Calculated properties

reaction ZrCp2Cl2* + H* → ZrCpCl2* + CpH* on Al-terminated D023-ZrAl3(110)
functional: rev-vdW-DF2
remark: this method puts whole depositions too far uphill
energy change of the surface reaction, each species adsorbed on its own: -0.38 eV